First-principles data

Calculations on YScGaN3 in Imm2 with GGA-PBE yield an average electron effective mass of 0.35 m_e.

With LDA, we obtain for CuSn3O4 in P4mm a N(E) within ~0.2 eV of E_F of 0.224 states/eV per atom.

Calculations on Hg2SeTe in R3m (+1% uniaxial strain along [0001]) with GGA-PBE yield a strain energy of 0.462 meV/atom and a uniaxial tensile stress (negative in compression) of 0.512 GPa.

Calculations on vanadium(III) oxyfluoride in R-3m with GGA-PBEsol yield an atomic volume of 9.5 Å³ per atom.

Calculations on TiGe2TaO6 in Fm-3m with SevenNet-l3i5 (machine-learned potential) (remark: without LO-TO splitting) yield a highest Γ-point phonon frequency of 873 cm^-1.

With GGA-PBE, we obtain for HZO in Pc an average nearest-neighbor distance at the 5-coordinate Zr site of 2.129 angstrom.

With PBE+D3(BJ), we obtain for MoReSn2S8 in P3m1 a lattice parameter a of 3.392 angstrom, a cell length c of 23.58 angstrom, a density of 5.484 g/cc, a mean nearest-neighbor separation of 2.497 angstrom, a minimum distance from Mo to its nearest neighbors of 2.459 angstrom and a longest center-to-vertex distance in the Mo coordination polyhedron of 2.462 angstrom.

Experiment gives NiTe (P63/mmc) a density of 8.5 g/cm³ (NiAs type, X-ray density, X-ray powder diffraction) and a = 3.97, c = 5.36 Å (NiAs type). Calculations on hexagonal nickel(II) telluride with GGA-PBEsol yield a density of 8.736 g/cc, a mean nearest-neighbor separation of 2.613 angstrom, a lattice parameter a of 3.971 angstrom, a cell length c of 5.185 angstrom and an average nearest-neighbor distance at the 8-coordinate Ni site of 2.624 angstrom.